Calculated properties

Calculations on Al<sub>5</sub>Mo (R-3c) (stoichiometric crystal) with r²SCAN + transition-state theory with r²SCAN vibrations (remark: this method missed its lab check on diffusion in compounds; a lower path may exist) yield a local Arrhenius slope −k<sub>B</sub> ∂ln D/∂(1/T) at 300 °C for net-transport, non-tracer D of Mo along c of 5.48 eV, a lg D of Mo parallel to c at 100 °C, mass-transport diffusivity rather than tracer diffusivity, D in cm² s⁻¹ of -72.1, a lg D of Mo parallel to c at 300 °C, mass-transport diffusivity rather than tracer diffusivity, D in cm² s⁻¹ of -46.3, a lg D of Mo parallel to c at 400 °C, mass-transport diffusivity rather than tracer diffusivity, D in cm² s⁻¹ of -39.1, a frequency factor D<sub>0</sub> for net transport of molybdenum along c, as distinct from tracer diffusion of 80 cm²/s and a c-axis diffusion activation volume of Mo for net transport, not tracer diffusion of 0.44 atomic volumes.